Ag7Au4Sb (space group C2/m); DFT-r2SCAN; energy of formation: -0.03 eV/atom
NpBr$_{4}$F (space group I4/m, tetragonal); r²SCAN+rVV10; energy of formation: -1.77 eV/atom
YIrC$_{2}$ (yttrium iridium carbide) (space group Amm2, orthorhombic); DFT-r2SCAN; energy of formation: -0.39 eV/atom
intermetallic TiFeNiIr (space group Pmmm, orthorhombic); DFT-r2SCAN; energy of formation: -0.49 eV/atom
intermetallic La$_{2}$Ag$_{4}$ZnAl$_{3}$ (space group P-4m2, tetragonal); DFT-r2SCAN; energy of formation: -0.34 eV/atom
VLa$_{4}$OSe$_{6}$ (space group P6$_{3}$mc, hexagonal); DFT-r2SCAN; energy of formation: -2.36 eV/atom
LaPtZn (space group Pnma); DFT-r2SCAN; energy of formation: -0.97 eV/atom
intermetallic Ti$_{4}$Pd$_{3}$Au$_{2}$ (space group C2/m, monoclinic); DFT-r2SCAN; energy of formation: -0.53 eV/atom
Sr$_{2}$ZnSb$_{2}$ (strontium zinc antimonide) (space group Ibam, orthorhombic); r²SCAN+rVV10; energy of formation: -1.02 eV/atom
MoO$_{2}$F$_{2}$ (molybdenum difluoride dioxide) (space group Pmc2$_{1}$, orthorhombic); r²SCAN+rVV10; energy of formation: -2.39 eV/atom; vs measured: MoO2F2 (phase not stated): formation enthalpy = -1200 kJ/mol (298 K)
ordered In$_{0.5}$Al$_{0.5}$Se (space group C2/c, monoclinic); r²SCAN+rVV10; energy of formation: -0.79 eV/atom
C$_{5}$H$_{10}$F$_{2}$N$_{2}$ (space group C2/c, monoclinic); r²SCAN+rVV10; energy of formation: -0.38 eV/atom
Ca3ZrSi2O9 (space group P21/c); DFT-r2SCAN; energy of formation: -3.40 eV/atom
MnNiZn2 (space group I4/mmm); DFT-r2SCAN; energy of formation: -0.19 eV/atom
Zr$_{4}$SiC$_{2}$Sb (space group P-6m2, hexagonal); DFT-r2SCAN; energy of formation: -0.86 eV/atom
intermetallic Sr$_{2}$MgAg$_{2}$ (space group C2/m, monoclinic); DFT-r2SCAN; energy of formation: -0.24 eV/atom
intermetallic Sc$_{2}$HfRh$_{3}$ (space group P4/mmm, tetragonal); DFT-r2SCAN; energy of formation: -1.02 eV/atom
LiKP$_{2}$O$_{6}$ (space group P2$_{1}$/c, monoclinic); DFT-r2SCAN; energy of formation: -2.45 eV/atom
NaCuUTe3 (space group Cmcm); r²SCAN+rVV10; energy of formation: -0.84 eV/atom
intermetallic SrPtAuIn$_{2}$ (space group P4/nmm, tetragonal); DFT-r2SCAN; energy of formation: -0.72 eV/atom
Li4Y5Tl4 (space group I4/m); DFT-r2SCAN; energy of formation: -0.38 eV/atom
TiAuIn (space group P63/mmc); DFT-r2SCAN; energy of formation: -0.34 eV/atom
FrEuMnSe3 (space group Cmcm); r²SCAN+rVV10; energy of formation: -1.52 eV/atom
Rb$_{3}$NaB$_{2}$O$_{6}$ (space group P-3m1, trigonal); DFT-r2SCAN; energy of formation: -1.99 eV/atom
Ca2Pt3GeSi4 (space group P-4m2); DFT-r2SCAN; energy of formation: -0.82 eV/atom
CsRa2Cr2F11 (space group I4/mmm); r²SCAN+U; energy of formation: -3.53 eV/atom
U$_{5}$Na$_{7}$Si$_{4}$O$_{24}$ (space group P-1, triclinic); r²SCAN+U; energy of formation: -3.06 eV/atom
EuSi$_{2}$ (europium disilicide) (space group P6/mmm, hexagonal); DFT-r2SCAN; energy of formation: -0.53 eV/atom
Ca$_{4}$GeP$_{4}$ (space group P4$_{2}$/nmc, tetragonal); DFT-r2SCAN; energy of formation: -1.12 eV/atom
Yb$_{3}$P$_{6}$O$_{6}$N$_{8}$ (space group P-3, trigonal); DFT-r2SCAN; energy of formation: -1.67 eV/atom
intermetallic La$_{4}$CoCd (space group F-43m, cubic); DFT-r2SCAN; energy of formation: -0.16 eV/atom
Ti5NiSb3 (space group P63/mcm); DFT-r2SCAN; energy of formation: -0.57 eV/atom